Q: What does optB86b-vdW give for a bilayer of GaSe-type GaInS2 (S-Ga-In-S from the bottom) on ZrS2 in AbC BaaB stacking (sites lettered from the bottom, anions in capitals, strained to a common lattice) (remark: not checked against measurements)?
A: The energy relative to AbC AccA stacking is 10.97 meV per unit cell, the interlayer spacing d (between the facing atomic planes) is 3.064 Å, the electrostatic potential step Δφ across the slab (vacuum above minus below) is -416.8 mV, the ω<sub>shear</sub> (rigid layers) is 14.5 1/cm and the rigid-layer breathing mode frequency is 32.7 1/cm.

Q: What does r2SCAN+rVV10 give for an antiparallel bilayer of GaSe-type AlSe on SnS2 in AbC CbbC stacking (sites lettered from the bottom, anions in capitals, strained to a common lattice) (remark: not checked against measurements)?
A: The energy relative to AbC AccA stacking is 68.04 meV per unit cell, the interlayer spacing d (between the facing atomic planes) is 3.864 Å and the electrostatic potential step Δφ across the slab (vacuum above minus below) is 16.6 mV.

Q: What does HSE06-D3(BJ) on r2SCAN+rVV10 geometries give for a bilayer of GaSe-type Ga2SSe (S-Ga-Ga-Se from the bottom) on ZrS2 midway between AbC AccA and AbC BaaB stacking (sites lettered from the bottom, anions in capitals, strained to a common lattice) (remark: not checked against measurements; sensitive to the layer spacing, which this method didn't relax)?
A: The energy relative to AbC AccA stacking is 24.74 meV per unit cell.

Q: What does rev-vdW-DF2 give for a bilayer of GaSe-type GaInS2 (S-Ga-In-S from the bottom) on PtSe2 midway between AbC AccA and AbC BaaB stacking (sites lettered from the bottom, anions in capitals, strained to a common lattice) (remark: not checked against measurements; sensitive to the choice of valence shells)?
A: The energy relative to AbC AccA stacking is 18.45 meV per unit cell and the interlayer spacing d (between the facing atomic planes) is 3.139 Å.

Q: What does r2SCAN+rVV10 give for a bilayer of GaSe-type Ga2SSe (Se-Ga-Ga-S from the bottom) on SnS2 with its upper layer shifted 5/6 of the cell's long diagonal from AbC CbbC stacking (sites lettered from the bottom, anions in capitals, strained to a common lattice, AbC AccA is at 1/3) (remark: not checked against measurements)?
A: The energy relative to AbC AccA stacking is 45.06 meV per unit cell, the interlayer spacing d (between the facing atomic planes) is 3.582 Å and the electrostatic potential step Δφ across the slab (vacuum above minus below) is -200.6 mV.